Calculated properties

transition-state theory on r2SCAN+rVV10 run on amorphous HfO₂ surface bearing 6.7 OH groups per nm², reaction [C3H3N2]H* + Hf(NMe2)4 → [C3H3N2]Hf(NMe2)3* + HNMe2 (Hf(NMe2)4 = tetrakis(dimethylamido)hafnium) at a full inhibitor layer of imidazole (bound by imidazole + OH* → C3H3N2* + H2O; 3.3 per nm²), less one molecule per cell,, at a gas pressure of 10 Pa, in a 1.19 nm² simulation cell (remark: not checked against measurements; an unconfirmed saddle; one patch of a glass that a learned potential made; other bonds change too; with estimated vibrations) finished: log10 of the net rate per site in s⁻¹, ignoring competing reactions (150 °C) = 4.1, log10 of the net rate per site in s⁻¹, ignoring competing reactions (250 °C) = 4.1, log10 of the net rate per site in s⁻¹, ignoring competing reactions (350 °C) = 4.0
transition-state theory on r2SCAN+rVV10 run on methylated amorphous SiO2 (a model of SiOCH), with 2.8 Si-CH3 and 1.4 OH per nm², reaction O-H* + AlH3(NMe3) → O-AlH2(NMe3)* + H2 (AlH3(NMe3) = trihydrido(trimethylamine)aluminium) at a full inhibitor layer of (dimethylamino)trimethylsilane (bound by SiMe3(NMe2) + H* → SiC3H9* + C2H7N; 0.7 per nm²), 1.45 nm² cell, gas at 10 Pa (remark: not checked against measurements; one patch of a glass that a learned potential made; the slab may have a lower form; with estimated vibrations) finished: log10 of the net rate per site in s⁻¹, ignoring competing reactions (150 °C) = -10.8, log10 of the net rate per site in s⁻¹, ignoring competing reactions (250 °C) = -8.9, log10 of the net rate per site in s⁻¹, ignoring competing reactions (350 °C) = -7.5